3R-MoSe₂ (space group R3m), 2D form, 1L by PBE+D3(BJ) -> cleaving energy 0.56 J m⁻²
VWMoSi₆ (space group Fmm2), (100) facet, 4.5 Å thick film by DFT (PBE) (remark: doubtful: it includes the strain energy of another functional's geometry) -> surface energy σ 2.12 J m⁻²
Hf₂ZrS₄Se₂ (space group Cm) by r2SCAN+D3(BJ) -> directional harmonic mean hole mass ⟨1/m_h*⟩⁻¹ 0.315 m_e, ΔE_mix vs. C2/m Hf₃S₄Se₂ and C2/m Zr₃S₄Se₂ 1.441 meV per atom
W₂MoS₆ (space group P1), vanadium incorporated on the molybdenum sublattice, site fraction 1/4 by r2SCAN+rVV10 (remark: doubtful: it includes the strain energy of another functional's geometry) -> substitution energy E_sub -0.06 eV
Al₂TeSe, 2D form by DFT (PBEsol) (remark: doubtful) -> valence band maximum below the vacuum level 5.20 eV
GaAl3O6 (space group R3), neutral O vacancy (site 1 of 2), 40-atom cell by DFT (PBE) -> average outward displacement of the defect's nearest neighbors -0.025 Å, largest displacement of a host atom 0.206 Å
TiNb (space group Pm-3m) by DFT (PBE) -> volume per atom 17.4 Å³/atom
Zn₄TeSe₂O (space group P-42m) by DFT (PBE) -> v_t (polycrystal) 2.185 km/s, Debye temperature Θ_D from the average sound velocity 261.3 K
simple cubic Ge (space group Pm-3m), point defect Si_Ge, site fraction 1/32 by BLYP (remark: doubtful: it includes the strain energy of another functional's geometry) -> substitution energy E_sub 0.69 eV
rock-salt MnO (space group Fm-3m), (001) surface, 6.5 Å film by optB88-vdW (remark: not the ground state) -> work function 3.07 eV
AgCu₂AuSn₂ (space group I4mm), (100) facet, 4.1 Å thick film by PBE+D3(BJ) -> density of states within about 0.2 eV of the Fermi energy 0.433 states/eV per atom
Ta₂SiGe (space group Pmm2), point defect Ta_Ge×, 32-site supercell, all Δμ = 0 relative to the elemental phases by r2SCAN meta-GGA -> formation energy 0.39 eV
YNbO₄ (space group P2/c) by DFT (PBEsol) (remark: without LO-TO splitting) -> ω_max(Γ) 795 cm⁻¹ [expt.: YNbO4 (M fergusonite (monoclinic), C2/c): highest zone-centre phonon = 832 cm⁻¹ (Raman-active modes only, Raman spectroscopy)]
HfZrSnGeO8 (space group Pm) by DFT (PBEsol) -> longitudinal acoustic velocity (polycrystalline average) 7.065 km/s, v_t (polycrystal) 3.803 km/s, Debye temperature Θ_D from the average sound velocity 557.1 K
Te₅S₃ (space group Pm-3m) by optB88-vdW -> bulk modulus K 59 GPa
CaC2-type LuC₂ (space group I4/mmm), (100) facet, 5.3 Å thick film by r2SCAN meta-GGA -> surface energy σ 1.45 J m⁻²
Fe₂Co₂Ni (space group Imm2) by DFT (PBE) (remark: doubtful: the cell and its end members may not have kept one structure) -> ΔE_mix vs. Immm Fe₂Ni₃ and Immm Fe₂Co₃ 51.51 meV per atom
Mg₃ZnO₄ (space group P2₁/m), point defect P_O (next to 3 Mg and 3 Zn), site fraction 1/16 by DFT (PBE) (remark: doubtful) -> net magnetic moment of the simulation cell (spin only) 0.249 Bohr magnetons, largest local spin magnetic moment μ_spin 0.063 Bohr magnetons
Zn₂SSe (space group P-4m2), biaxially strained by -0.8% in the (001) plane by PBE+D3 -> calculated largest gap near E_F 1.673 eV, calculated E_gap (HOMO-LUMO) 1.673 eV
Ir₄ZnAlB₄ (space group C2/m), (110) facet, 11.3 Å thick film by DFT (PBEsol) -> work function 4.95 eV
Hf₂Sn₂S₇Te (space group Cm), point defect Sb_Hf, site fraction 1/4 by PET-MAD-S 1.6 (machine-learned potential) -> substitution energy E_sub 4.49 eV
Nb2GaC MAX phase (space group P63/mmc), Al substituting for Ga, 25% Al by DFT (PBE) -> density of states within about 0.4 eV of the Fermi energy 0.405 states/eV per atom
In₃GaSe₆ (space group R3) by r2SCAN meta-GGA (remark: doubtful: it includes the strain energy of another functional's geometry) -> formation enthalpy -0.60 eV atom⁻¹
AuAg (space group P-6m2), (11-20) facet, 10.2 Å thick film by DFT (PBE) -> work function 4.51 eV